Within r²SCAN on HSE06 geometries, the point defect Ge$_\text{i}$ in Si (charge +1, spin 1/2, about C3v symmetry, nucleus: Si with 4 Si at 2.38 to 2.40 Å and 1 Ge at 2.71 Å, 2.71 Å from the atom with the most spin) (remark: this charge is never the stable one; probably depends on the cell's size) is found to have an atomic spin population (Voronoi partitioning) of 0.022 electrons. The etch step (*N)2SiF2 + HF(g) + NH3(g) → (*N)SiF3 + *NH + NH3(g) (HF breaking the Si-N back bond, with NH3 as the proton's relay; once the site has reacted with 1 HF) on β-Si$_{3}$N$_{4}$(10-10) surface with 4.5 NH$_{2}$ and 4.5 NH groups per nm² (1.32 nm² cell) was studied in RPBE//r²SCAN+rVV10 (remark: not checked against measurements), where its pre-reaction coadsorption energy of both molecules, negative when bound equals -0.66 eV, its ΔE$_{r}$ from isolated reactants to desorbed products equals -0.67 eV, its reaction energy from the separated reactants to the adsorbed products, before desorption equals -0.66 eV and its reaction energy of the product desorption step equals 0.00 eV. Within RPBE on rescaled r²SCAN geometries, F trapped at a vacancy of Al in NiAl (Pm-3m) (remark: not checked against measurements; the lone vacancy reconstructs, with one Ni atom moved from its own site to a site of Al) is found to have a common logarithm of the vacancy content per matrix atom that puts half of the F in F–vacancy complexes at 100 °C of -26.0, a common logarithm of the vacancy content per matrix atom that puts half of the F in F–vacancy complexes at 400 °C of -14.6 and a common logarithm of the vacancy content per matrix atom that puts half of the F in F–vacancy complexes at 800 °C of -9.3. Within r²SCAN+rVV10, the band of the O-H stretch of hydrogen-bonded OH bonded to two Hf (one mode per cell) at the reacting site before the step OH* + CF3COOH → O2CCF3* + H2O on hydroxylated monoclinic HfO2(-111), with 2.3 terminal OH and 2.3 bridging OH per nm² (1.3 nm² cell) (remark: not checked against measurements) is found to have an integrated IR absorption intensity per cell, polarised along the surface normal of 38 km/mol. Within r²SCAN+rVV10, the reaction Sn(hfac)3* + F* + Hhfac(g) → Sn(hfac)4* + HF(g) at a top Sn atom (originally bonded to 6 F) on SnF4(001) (1.65 nm² cell) (remark: not checked against measurements; a state may be metastable; crowded by its periodic images) is found to have a ligand uptake energy (negative = exothermic) of 1.03 eV. Within r²SCAN+rVV10, a C atom (in C2H4O2; bonded to 3 H and C) of reacted acetic acid (turned into C3H7O2 (with CH3 from the slab, on Si)) on α-cristobalite SiO$_{2}$(101) slab terminated by 2.4 Me3SiO and 2.4 OH groups per nm² of surface (coverage 0.61 per nm²) (remark: one of several forms of this termination; other products may be lower) is found to have a bonded C–H distance of 1.09 angstrom, a length of the C–C bond of 1.52 angstrom and a height above the topmost non-hydrogen atom of the adsorbate-free surface of 0.0 angstrom. Within HSE06 on r²SCAN geometries, an O atom (of a hydroxyl; neighbours Ga at 1.92 Å (which has 5 O), Zn at 1.98 Å (5 O); H at 0.983 Å; 0.98 Å from the defect) at interstitial H (charge -1; as a hydroxyl; nearest metals Ga at 2.4 Å, Ga at 2.4 Å, Zn at 2.6 Å, Zn at 3.1 Å and Zn at 3.1 Å) in amorphous InGaZnO$_{4}$ (remark: such values missed their lab check; a learned potential made the glass; metals trap two of the electrons, and in HSE06 such forms are almost never as stable as charge +1; includes a lasting rearrangement of the glass) is found to have a ¹⁷O quadrupole coupling C_Q (eQV_zz/h) of -5.13 MHz and an EFG asymmetry parameter η of 0.57. Within r²SCAN-D4/SMD//B3LYP-D4 with 12 explicit outer waters, the formation of [WO$_{2}$(H$_{3}$SiO$_{4}$)(OH)(H$_{2}$O)$_{2}$] and H$_{2}$O from [WO$_{2}$(OH)$_{2}$(H$_{2}$O)$_{2}$] and H$_{4}$SiO$_{4}$ in aqueous solution (ligand, in any protonation state: silicate) (remark: not checked against measurements, and ωB97M-V/SMD's mean absolute error on binding constants is 1.8 log units) is found to have a decadic logarithm of K$_{eq}$ at 25 °C of -0.3. Within HSE06, Si on Hf's site in HfZrO4 (Pc) (an ordered alloy, in its lowest form at each charge) (remark: the supercell may bias an open shell's anisotropy; not checked against measurements) is found to have a linear strain dependence of the formation energy under in-plane biaxial tension on (001), defect charge -1, Fermi level pinned at the valence band edge of -65 meV/% and a strain sensitivity of the charged-state formation energy at the VBM, q = -1, uniaxial tensile stress along [100], signed per unit tensile strain of 1 meV/%. antipolar orthorhombic (Pbca) Hf$_{0.5}$Zr$_{0.5}$O$_{2}$ co-doped with 12.5 cat.% La and 12.5 cat.% Ta (stress-free, one quasi-random Hf12Zr12La4Ta4O64 cell) was studied in HSE06 on r²SCAN+rVV10 geometries (remark: not checked against measurements; the polar phase is strongly distorted), where its E − E_Pca2_1 equals 15.5 meV per formula unit. Within PBEsol, Al-substituted rutile TiO$_{2}$ with interstitial hydrogen (16-f.u. supercell, 1 Al_Ti, 1 H_i) (lowest arrangement found, stress-free, space group P1, the ideal rutile cell's axes a ≤ b) (remark: the same calculation in PBEsol on the r2SCAN+rVV10 structure missed its lab check; the rutile cell can't hold a distortion that may lower it) is found to have an ε$_{∞}$,aa of 6.71, an ε$_{∞}$ (E ∥ b) of 6.80 and an optical permittivity ε$_{∞}$ along c of 8.11. Within PBEsol, Mg-substituted polar orthorhombic Hf$_{0.5}$Zr$_{0.5}$O$_{2}$ with Mg on 3.12% of cation sites, having compensating vacancies on 1.56% and uncompensated vacancies on 3.12% of its O sites (stress-free, one quasi-random Zr16Hf15MgO61 cell) (remark: not checked against measurements) is found to have a lattice parameter a of 5.213 angstrom, a b-axis lattice parameter of 5.031 angstrom and a unit-cell edge c of 5.057 angstrom.